With r²SCAN, we obtain for orthorhombic Sc$_{3}$Se (space group No. 63) an a-axis length of 3.613 Å, a lattice constant b of 11.02 Å, a lattice constant c of 8.556 Å, a mass per unit volume of 4.168 g/cc, a mean NN distance of 2.771 Å and a minimum distance between any two atoms of 2.757 Å.

Calculations on P substituting for Si (site 3 of 5) in SiGe (space group Pmm2) (1 in 16) with r²SCAN yield an a-axis length of 3.939 Å, a lattice constant b of 15.64 Å, a lattice constant c of 5.529 Å, a ⟨d⟩ from the doped site to its 4 NNs of 2.386 Å and a per-atom volume change ΔV/V$_{0}$ of -0.339 %.

Calculations on cobalt at the chromium position in tetragonal YbCr$_{4}$Al$_{8}$ (space group No. 139) (25% Co doping) with GGA-PBEsol yield an a-axis length of 8.747 Å, a lattice constant c of 5.051 Å, a ⟨d⟩ from the doped site to its 10 NNs of 2.562 Å and a per-atom volume change ΔV/V$_{0}$ of -0.890 %.

With HSE06, we obtain for Pb2CdSn2S5 (space group C2/m) an a-axis length of 7.124 Å, a lattice constant b of 4.113 Å and a lattice constant c of 16.88 Å.

Calculations on chlorine at the sulfur position (site 3 of 3) in trigonal HfSn$_{3}$S$_{3}$Se$_{5}$ (space group No. 156) (on 1 of 9 sublattice sites) with rVV10 yield an a-axis length of 3.840 Å, a lattice constant c of 24.22 Å, a ⟨d⟩ from the doped site to its 3 NNs of 2.849 Å and a per-atom volume change ΔV/V$_{0}$ of 0.992 %.

With r²SCAN, we obtain for niobium at the tin position (next to 2 S and 4 Te) in monoclinic TiSn$_{3}$S$_{4}$Te$_{4}$ (space group No. 5) (on 1 of 6 sublattice sites) an a-axis length of 13.20 Å, a lattice constant b of 7.867 Å, a lattice constant c of 7.353 Å, a ⟨d⟩ from the doped site to its 6 NNs of 2.699 Å and a per-atom volume change ΔV/V$_{0}$ of -0.776 %.

Calculations on As substituting for S (4-fold site) in AgBS2 (space group R3c) (1 in 12) with r²SCAN yield an a-axis length of 15.65 Å, a lattice constant c of 7.168 Å, a mean separation between the doped site and its nearest neighbour (NN) of 2.000 Å and a per-atom volume change ΔV/V$_{0}$ of -0.289 %.

Calculations on tetragonal V$_{3}$B$_{2}$ (space group No. 127) with r²SCAN yield an a-axis length of 5.701 Å and a lattice constant c of 3.006 Å. Experiment gives V3B2 (P4/mbm) a = 5.76, c = 3.04 Å (D5a).

With r²SCAN, we obtain for MgSc2Au4In (space group R-3m) an a-axis length of 4.726 Å, a lattice constant c of 23.28 Å, a mass per unit volume of 11.25 g/cc, a mean NN distance of 2.834 Å and a minimum distance between any two atoms of 2.787 Å.

Calculations on cubic Mg$_{3}$N$_{2}$ with r²SCAN yield an a-axis length of 9.932 Å. Measurements on it find a = 9.96 Å (D5_3 (bixbyite type), diffraction).

With r²SCAN, we obtain for chlorine at the oxygen position (site 2 of 4) in rhombohedral KIO$_{3}$ (space group No. 146) (on 1 of 24 sublattice sites) (remark: doubtful: the k-mesh, or the interpolation on it, may be too coarse) an a-axis length of 12.86 Å, a lattice constant c of 7.967 Å, a mean separation between the doped site and its nearest neighbour (NN) of 2.742 Å and a per-atom volume change ΔV/V$_{0}$ of 4.658 %.

Calculations on Al substituting for Ga in orthorhombic LaGaO3 (space group Pnma) (12.5% Al) with HSE06 yield an a-axis length of 5.482 Å, a lattice constant b of 7.751 Å, a lattice constant c of 5.494 Å, a ⟨d⟩ from the doped site to its 6 NNs of 1.925 Å and a per-atom volume change ΔV/V$_{0}$ of -1.056 %.